Calculated properties

compound  space group  system  method  result
wurtzite-derived Mg$_2$PN$_3$  -  Se on the N site (next to 2 P), substitution level 1/18  r2SCAN+D3(BJ)-ATM  cell spin magnetic moment 1 μ_B; largest local magnetic moment (spin contribution) 0.096 μ_B
W$_5$Mo$_3$  P4/mmm  (110) slab, 4.4 Å slab  DFT-r2SCAN  vacuum work function 4.51 eV
SnGeSSe  P2$_1$/m  -  rev-vdW-DF2  volume 24.2 Å³/atom
RbZnP  P$\bar{6}$m2  Se on the P site, substitution level 1/12  DFT-HSE06  calculated largest energy gap near the Fermi level 1.402 eV; calculated occupied-unoccupied gap 0.000 eV